DFT results

Crystal & Symmetry & Case & Method & Remark & Result \\
\hline
SiP$_2$O$_7$ & #176 & ε$_{biax}$ = +1% in the (0001) plane & MACE-MPA-0 (machine-learned potential) & - & E$_{strained}$ − E$_{unstrained}$ 1.125 meV/atom; average in-plane stress (σ$_{xx}$ + σ$_{yy}$)/2 (tensile > 0) 1.509 GPa \\
Tl2SeCl4Br2 & I4/mmm & -1.5% biaxial strain in the (001) plane & r2SCAN meta-GGA & - & E$_{strained}$ − E$_{unstrained}$ 1.470 meV/atom; average in-plane stress (σ$_{xx}$ + σ$_{yy}$)/2 (tensile > 0) -0.489 GPa \\
Sn6S5 & C2/m & +1.6% uniaxial strain along [001], other dimensions held & CHGNet 0.3.0 (machine-learned potential) & doubtful: it relaxed to a cell whose proportions differ from the given one's by over 8% & E$_{strained}$ − E$_{unstrained}$ 0.777 meV/atom; tension-positive uniaxial stress 0.511 GPa \\
PtSSe & #156 & uniaxial [11$\bar{2}$0] strain of -1% & r2SCAN+D3(BJ) & - & E$_{strained}$ − E$_{unstrained}$ 0.897 meV/atom; tension-positive uniaxial stress -1.440 GPa \\
In3Al2Sb3As2 & Cm & +2% biaxial strain in the (001) plane, other dimensions held & MACE-MPA-0 (machine-learned potential) & - & E$_{strained}$ − E$_{unstrained}$ 7.835 meV/atom; average in-plane stress (σ$_{xx}$ + σ$_{yy}$)/2 (tensile > 0) 1.973 GPa \\
Ag2InBi3 & Amm2 & +1% biaxial strain in the (001) plane & PET-OMat-S (machine-learned potential) & doubtful: it relaxed to a cell whose proportions differ from the given one's by over 8% & E$_{strained}$ − E$_{unstrained}$ 1.812 meV/atom; average in-plane stress (σ$_{xx}$ + σ$_{yy}$)/2 (tensile > 0) 1.002 GPa \\
ordered NbSe$_{0.5}$S$_{0.5}$ & #8 & ε$_{biax}$ = -2% in the (001) plane & PET-MAD-S 1.6 (machine-learned potential) & - & E$_{strained}$ − E$_{unstrained}$ 11.08 meV/atom; average in-plane stress (σ$_{xx}$ + σ$_{yy}$)/2 (tensile > 0) -5.357 GPa \\
FeCo$_3$Pt & #11 & ε$_{biax}$ = +1.5% in the (001) plane & EAM (force field) & - & E$_{strained}$ − E$_{unstrained}$ 1.738 meV/atom; average in-plane stress (σ$_{xx}$ + σ$_{yy}$)/2 (tensile > 0) 1.408 GPa \\
Ir$_7$RhNi$_2$ & #156 & +3% [0001] uniaxial strain, lateral dimensions fixed & HSE06 hybrid DFT & - & E$_{strained}$ − E$_{unstrained}$ 19.13 meV/atom; tension-positive uniaxial stress 14.82 GPa \\
InGa4P4Sb & Imm2 & +2% biaxial strain in the (001) plane, other dimensions held & PET-MAD-S 1.6+D3(BJ) (machine-learned potential) & - & E$_{strained}$ − E$_{unstrained}$ 8.412 meV/atom; average in-plane stress (σ$_{xx}$ + σ$_{yy}$)/2 (tensile > 0) 2.887 GPa \\
ZnSnAsP & #24 & uniaxial [100] strain of +3.6% & DFT (PBEsol) & - & E$_{strained}$ − E$_{unstrained}$ 6.067 meV/atom; tension-positive uniaxial stress 2.424 GPa \\
Pd$_7$In & #139 & -4.5% [001] uniaxial strain, lateral dimensions fixed & DFT (PBEsol) & doubtful & E$_{strained}$ − E$_{unstrained}$ 23.95 meV/atom \\